Calculated properties

According to r²SCAN+SOC, an Au dopant on a Zn site (AuZn) in ZnAg3La4 (#123) (substitution level 1/4) (remark: doubtful: it includes the strain energy of another functional's geometry) has a substitutional energy of -1.01 eV.
At the MEAM (force field) level, a CuNi(1 0 0) slab (#62) (3.5 Å thick film) shows a surface formation energy of 1.57 J m-2.
At the r²SCAN+SOC level, a neutral Si antisite on the W site (SiW) in Ti2WSi2C5 (#160) (40-site supercell, all Δμ = 0 relative to the elemental phases) shows a formation enthalpy of -0.87 eV.
According to PBEsol, the (1 0 0) facet of SrTiO3 (strontium titanium oxide) (#11) (5.4 Å thick film) has a surface formation energy of 0.74 J m-2.
According to r²SCAN+SOC, a W2Nb(10-10) slab (#164) (15.6 Å thick film) (remark: doubtful: it includes the strain energy of another functional's geometry) has a surface formation energy of 3.54 J m-2.
According to LDA, a Bi2Te2Se(0 1 0) slab (#11) (6.5 Å thick film) (remark: doubtful: the cell's symmetry or starting geometry may have kept it from a lower structure) has an electron affinity χ of 4.71 eV.
At the PBEsol level, a Ga2Sc4O(1 0 0) slab (#139) (10.4 Å thick film) shows a near-Fermi-level density of states (DOS, window half-width ≈ 0.2 eV) of 0.779 states/eV per atom.
At the HSE06 level, a P dopant on a Se site (PSe) (site 2 of 3) in In4S3Se3 (#8) (substitution level 1/9) shows a theoretical occupied-unoccupied gap of 1.001 eV, a net spin magnetization integrated over the cell of 1 μB and a largest local spin magnetic moment μ_spin of 0.372 μB.
At the HSE06 level, the (100) surface of CaZn3Al (I4mm) (4.2 Å film) shows a work function Φ of 3.39 eV.
According to PBEsol, a Rh4Ru(0 0 1) slab (#87) (3.8 Å thick film) has a surface formation energy of 2.96 J m-2.
According to r2SCAN, the (110) surface of Fe4GaAl5 (P4/mmm) (4.1 Å film) (remark: doubtful: it includes the strain energy of another functional's geometry) has a surface formation energy of 1.18 J m-2.
According to HISS, the (001) surface of BeP2 (C2/c) (3.7 Å film) (remark: doubtful: the gap is so narrow that the bands may be crossed or inverted) has a theoretical electronic band gap of 0.11 eV.
According to LDA, an isolated sheet of VHfS2Se2 has a near-Fermi-level density of states (DOS, window half-width ≈ 0.4 eV) of 0.532 states/eV per atom, a DOS spin polarization near E_F of 59.14 % and a largest local spin magnetic moment μ_spin of 1.014 μB.
According to MACE-MPA-0 (machine-learned potential), a Cr dopant on a Mo site (CrMo) in MoW2Te6 (#187) (substitution level 1/4) (remark: doubtful: it includes the strain energy of another functional's geometry) has a substitutional energy of 1.08 eV.
At the r2SCAN level, a NiW2P3(1 0 0) slab (#12) (6.1 Å thick film) shows a near-Fermi-level density of states (DOS, window half-width ≈ 0.2 eV) of 0.733 states/eV per atom.
According to r²SCAN+SOC, a CrTl2NaCl6(10-10) slab (#164) (6.0 Å thick film) has a magnetization M of 0.30 μB per atom.
At the SevenNet-0 (machine-learned potential) level, a Cu dopant on a Co site (CuCo) in C15 Co2Ti (substitution level 1/16) shows a substitutional energy of 0.60 eV.
At the WC level, an isolated sheet of SnTi2Hf2S10 shows an ionization energy of 6.35 eV.
According to SevenNet-l3i5 (machine-learned potential), PtIr8 (#139) has a formation energy of 0.01 eV per atom.
According to HSE06, I substituting for S (site 2 of 2) in YAgS2 (P212121) (1 in 16) has a theoretical largest E_g near the Fermi energy of 2.259 eV and a theoretical occupied-unoccupied gap of 0.000 eV.
At the revTPSS level, a Ta dopant on a Zr site (TaZr) in WZrO4 (#141) (substitution level 1/4) shows a near-Fermi-level density of states (DOS, window half-width ≈ 0.4 eV) of 0.799 states/eV per atom.
At the HSE06 level, Zn substituting for Ga in ReGaSi (P4/nmm) (1 in 16) shows a theoretical largest E_g near the Fermi energy of 0.604 eV and a theoretical occupied-unoccupied gap of 0.000 eV.
According to r2SCAN, the (001) surface of GeO2 (C2/m) (15.1 Å film) has an electron affinity χ of 5.43 eV.
According to r2SCAN, a Cl dopant on a Se site (ClSe) (next to 6 Pb) in Sn2Pb3Se2Te3 (#160) (x_Cl = 16.7%) has an a of 4.479 Å, a c-axis length of 54.87 Å, an average nearest-neighbor distance at the 6-coordinate dopant site of 3.228 Å and a change in cell volume per atom of 0.841 %.